Simulation summary

PdPt3Cu2Al2 (Fmm2, orthorhombic); r2SCAN meta-GGA; electronic density of states near the Fermi level (within about 0.4 eV) 0.230 states/eV per atom; polycrystalline shear modulus in the Voigt-Reuss-Hill approximation 77.89 GPa; Young's modulus (Voigt–Reuss–Hill average) 207.4 GPa; alloy formation enthalpy from the Pmmm parent compounds Pt2CuAl and Pd2CuAl -5.450 meV/atom; ν_H 0.331; v_L (polycrystal) 4.834 km/s
Cd8S7Se (R3m), neutral Cd interstitial, 48-atom cell, from the pure elements; HSE06 hybrid DFT (remark: doubtful: it includes the strain energy of another functional's geometry); energy of formation 2.71 eV
(010) Ca2O2Cl3 surface (C2/m, monoclinic), 10.0 Å film; HSE06 hybrid DFT; electronic density of states near the Fermi level (within about 0.2 eV) 0.402 states/eV per atom
Rb3CrH6 (Fm-3m, cubic); HSE06 hybrid DFT; largest atomic spin magnetic moment 2.415 μ_B
YHfPt6 (P4/mmm, tetragonal), neutral missing Y atom, 32-atom cell, from the pure elements; r2SCAN meta-GGA; energy of formation 5.61 eV
ordered HfS0.8Se1.2 (P-1, triclinic), substitutional Te impurity at the S site (site 2 of 2), 1 in 8; r2SCAN+D3(BJ); substitutional energy 1.50 eV
Mg2Cd4S3Se3 (P3m1, trigonal), substitutional I impurity at the Se site (next to 4 Cd), 1 in 12; TASK; theoretical largest energy gap near the Fermi level 2.345 eV; theoretical HOMO-LUMO energy gap ΔE_HL 0.000 eV
AuCu3Sn4 (P-3m1, trigonal), neutral Cu on the Au site, 48-atom cell; DFT (PBEsol); electronic density of states near the Fermi level (within about 0.4 eV) 0.341 states/eV per atom
Li2CaI4 (C2/m, monoclinic); HISS+SOC; theoretical band gap 5.22 eV
(101) Sr2Pd surface (I4/mcm, tetragonal), 12.7 Å film; DFT (PBEsol); work function Φ 2.62 eV
Ru2RhPt (P4mm, tetragonal); vdW-DF-cx; electronic density of states near the Fermi level (within about 0.4 eV) 1.093 states/eV per atom
Sr3CoPtO6 (R-3c, rhombohedral); SOGGA (remark: doubtful: the run may have ended in a false, metastable or unconverged electronic or spin state); theoretical largest energy gap near the Fermi level 1.041 eV; theoretical HOMO-LUMO energy gap ΔE_HL 0.000 eV